Computed values

formula, space group, method, result
Pd12PtZn3, P4/mmm, DFT (r2SCAN), mean atoms-in-molecules (AIM) basin volume for Pd 15.3 Å³; mean atoms-in-molecules (AIM) basin volume for Pt 16.9 Å³; mean atoms-in-molecules (AIM) basin volume for Zn 11.1 Å³
C26H22Cl2IrN6, P-1, r²SCAN+rVV10, mean atoms-in-molecules (AIM) basin volume for Ir 13.6 Å³; mean atoms-in-molecules (AIM) basin volume for C 11.0 Å³; mean atoms-in-molecules (AIM) basin volume for N 12.8 Å³; mean atoms-in-molecules (AIM) basin volume for H 6.4 Å³; mean atoms-in-molecules (AIM) basin volume for Cl 30.6 Å³
La2AgZn4Al3, P-4m2, DFT (r2SCAN), mean atoms-in-molecules (AIM) basin volume for La 23.4 Å³; mean atoms-in-molecules (AIM) basin volume for Ag 22.4 Å³; mean atoms-in-molecules (AIM) basin volume for Zn 21.7 Å³; mean atoms-in-molecules (AIM) basin volume for Al 15.5 Å³
Ca2Pd12As7, P-3, DFT (r2SCAN), mean atoms-in-molecules (AIM) basin volume for Ca 13.6 Å³; mean atoms-in-molecules (AIM) basin volume for Pd 17.3 Å³; mean atoms-in-molecules (AIM) basin volume for As 17.5 Å³